Formula & Symmetry & Case & Functional & Density of states within about 0.2 eV of the Fermi level [states/eV per atom] \\
\hline
TiTaMoRh(110) slab & F$\bar{4}$3m & t$_{film}$ = 11.1 Å & DFT-r2SCAN & 0.628 \\